[DFT-r2SCAN] rhombohedral Rb2KSbF6 [R3]: average net Bader charge per Rb atom = 0.90 e, average net Bader charge per K atom = 0.90 e, average net Bader charge per Sb atom = 2.21 e, average net Bader charge per F atom = -0.82 e
[r2SCAN+rVV10] monoclinic Cs3TlBr6 [P21/c]: average net Bader charge per Cs atom = 0.85 e, average net Bader charge per Tl atom = 1.18 e, average net Bader charge per Br atom = -0.62 e
[DFT-r2SCAN] filled skutterudite CeFe4As12: average net Bader charge per Ce atom = 1.59 e, average net Bader charge per Fe atom = 0.22 e, average net Bader charge per As atom = -0.21 e
[r2SCAN+U] tetragonal Li6FeCl8 [I4/mmm]: average net Bader charge per Li atom = 0.92 e, average net Bader charge per Fe atom = 1.36 e, average net Bader charge per Cl atom = -0.86 e
[r2SCAN+U] monoclinic Sr2Co(CO3)F5 [P21/c]: average net Bader charge per Sr atom = 1.73 e, average net Bader charge per Co atom = 1.73 e, average net Bader charge per C atom = 2.36 e, average net Bader charge per O atom = -1.28 e, average net Bader charge per F atom = -0.74 e
[DFT-r2SCAN] rhombohedral SrMgPH [R-3m]: average net Bader charge per Sr atom = 1.49 e, average net Bader charge per Mg atom = 1.61 e, average net Bader charge per P atom = -2.32 e, average net Bader charge per H atom = -0.77 e
[r2SCAN+rVV10] monoclinic ordered Rb1.5K0.5AuSb [Pm]: average net Bader charge per Rb atom = 0.74 e, average net Bader charge per K atom = 0.76 e, average net Bader charge per Au atom = -0.71 e, average net Bader charge per Sb atom = -0.78 e
[DFT-r2SCAN] tetragonal Ni14GaP [P4/mmm]: average net Bader charge per Ni atom = 0.00 e, average net Bader charge per Ga atom = 0.44 e, average net Bader charge per P atom = -0.39 e
[r2SCAN+rVV10] Hg3TiO2F6 [R-3m]: average net Bader charge per Hg atom = 1.19 e, average net Bader charge per Ti atom = 2.52 e, average net Bader charge per O atom = -0.93 e, average net Bader charge per F atom = -0.71 e
[r2SCAN+rVV10] triclinic C14H12CuN6O2S2 [P-1]: average net Bader charge per Cu atom = 1.15 e, average net Bader charge per C atom = 0.44 e, average net Bader charge per O atom = -1.19 e, average net Bader charge per N atom = -1.37 e, average net Bader charge per H atom = 0.24 e, average net Bader charge per S atom = 0.16 e
[DFT-r2SCAN] tetragonal CrNi5As [P4/mmm]: average net Bader charge per Cr atom = 0.86 e, average net Bader charge per Ni atom = -0.13 e, average net Bader charge per As atom = -0.21 e
[r2SCAN+rVV10] K2Hg3Sn2S8 [Aea2]: average net Bader charge per K atom = 0.84 e, average net Bader charge per Hg atom = 0.57 e, average net Bader charge per Sn atom = 1.60 e, average net Bader charge per S atom = -0.82 e
[r2SCAN+U] triclinic Co2Fe3V(PO4)6 [P1]: average net Bader charge per Co atom = 1.52 e, average net Bader charge per Fe atom = 2.07 e, average net Bader charge per V atom = 2.46 e, average net Bader charge per P atom = 3.90 e, average net Bader charge per O atom = -1.46 e
[DFT-r2SCAN] rhombohedral Ti2MnPtSb2 [R3m]: average net Bader charge per Ti atom = 1.32 e, average net Bader charge per Mn atom = -0.34 e, average net Bader charge per Pt atom = -1.57 e, average net Bader charge per Sb atom = -0.36 e
[r2SCAN+U] AgMnAuO4 [Imma]: average net Bader charge per Ag atom = 0.75 e, average net Bader charge per Mn atom = 1.98 e, average net Bader charge per Au atom = 1.14 e, average net Bader charge per O atom = -0.97 e
[DFT-r2SCAN] orthorhombic Ba3BP3O12 [Ibca]: average net Bader charge per Ba atom = 1.70 e, average net Bader charge per B atom = 2.46 e, average net Bader charge per P atom = 3.86 e, average net Bader charge per O atom = -1.60 e